At the LAK level, SnGe₃ (R3m, rhombohedral) (+1% biaxial strain in the (0001) plane, other dimensions held) shows a density of states within about 0.2 eV of the Fermi energy of 0.025 states/eV per atom.
According to DFT-PBE, TiNbRu₄Al₂ (R3̄m, rhombohedral) (+1% biaxial strain in the (0001) plane) has a density of states within about 0.2 eV of the Fermi energy of 0.569 states/eV per atom, a strain-induced change in total energy of 3.331 meV per atom and a direction-averaged in-plane stress σip (positive for tension) of 3.612 GPa.
According to r2SCAN+SOC, Nb (Im-3m) has a density of states within about 0.2 eV of the Fermi energy of 1.446 states/eV per atom and a mean Fermi velocity ⟨vF⟩ of 5.825 10⁵ m/s.
At the DFT-PBE level, IrAg (Cmmm, orthorhombic) shows a density of states within about 0.2 eV of the Fermi energy of 1.012 states/eV per atom and a mean Fermi velocity ⟨vF⟩ of 4.056 10⁵ m/s.
According to DFT-PBEsol, L12 NbRu₃ (Pm3̄m, cubic) (at 2.5 GPa) has a density of states within about 0.2 eV of the Fermi energy of 1.077 states/eV per atom and a mean Fermi velocity ⟨vF⟩ of 5.028 10⁵ m/s.
At the LAK level, TiTaMo₂ (Pmmm, orthorhombic) shows a density of states within about 0.2 eV of the Fermi energy of 1.053 states/eV per atom and a mean Fermi velocity ⟨vF⟩ of 4.993 10⁵ m/s.
At the SCAN level, HfTi₃N₂ (Amm2, orthorhombic) (+1% uniaxial strain along [010]) shows a density of states within about 0.2 eV of the Fermi energy of 0.445 states/eV per atom.
At the DFT-PBEsol level, simple cubic bismuth shows a density of states within about 0.2 eV of the Fermi energy of 0.533 states/eV per atom and a mean Fermi velocity ⟨vF⟩ of 17.22 10⁵ m/s.
At the DFT-PBE level, WTiO₄ (Cmmm, orthorhombic) (+2% biaxial strain in the (010) plane) shows a density of states within about 0.2 eV of the Fermi energy of 0.692 states/eV per atom, a strain-induced change in total energy of 15.02 meV per atom and a direction-averaged in-plane stress σip (positive for tension) of 10.63 GPa.
At the DFT-PBEsol level, La₂AuAgAl₆ (P4mm, tetragonal) shows a density of states within about 0.2 eV of the Fermi energy of 0.254 states/eV per atom.
According to PBEsol+SOC, NaP (sodium monophosphide) (P4/mmm, tetragonal) has a density of states within about 0.2 eV of the Fermi energy of 0.267 states/eV per atom and a mean Fermi velocity ⟨vF⟩ of 10.92 10⁵ m/s.
At the DFT-PBEsol level, L12 SnNi3 (Pm-3m) (remark: doubtful) shows a density of states within about 0.2 eV of the Fermi energy of 0.511 states/eV per atom.
At the r2SCAN+rVV10 level, HgSnSe₂ (R3̄m, rhombohedral) shows a density of states within about 0.2 eV of the Fermi energy of 0.381 states/eV per atom and a mean Fermi velocity ⟨vF⟩ of 6.261 10⁵ m/s.
At the rev-vdW-DF2 level, MoVP₂Br₂ (P6̄m2, hexagonal) (on the lattice of MoVP2Cl2) shows a density of states within about 0.2 eV of the Fermi energy of 0.878 states/eV per atom.
According to DFT-PBE, Cu₂SnGeO₆ (R3, rhombohedral) has a density of states within about 0.2 eV of the Fermi energy of 0.599 states/eV per atom, a spin polarization near the Fermi level of -99.90 % and a maximum spin magnetic moment on a single atom of 0.645 Bohr magnetons.
At the RPBE+U level, a 2D slab of Sr₂CuO₂I₂ (remark: doubtful) shows a density of states within about 0.2 eV of the Fermi energy of 0.143 states/eV per atom.